Crystal	Case	Functional	Result
[Ga(C2O4)(OH)(H2O)3] in aqueous solution	octahedral, singlet, ligand bound by 2 carboxyl O; ligand, in any protonation state: oxalate	B3LYP-D4/C-PCM with no outer waters	shortest bond length from Ga to the ligand's carboxyl O 1.973 Å; longest bond length from Ga to the ligand's carboxyl O 1.980 Å; bond length from Ga to hydroxide 1.851 Å; shortest bond length from Ga to water 2.081 Å; longest bond length from Ga to water 2.100 Å
aqueous [Ga(C2O4)(H2O)4]⁺	octahedral, singlet, ligand bound by 2 carboxyl O; ligand, in any protonation state: oxalate	B3LYP-D4/C-PCM with no outer waters	shortest bond length from Ga to the ligand's carboxyl O 1.943 Å; longest bond length from Ga to the ligand's carboxyl O 1.948 Å; shortest bond length from Ga to water 2.003 Å; longest bond length from Ga to water 2.038 Å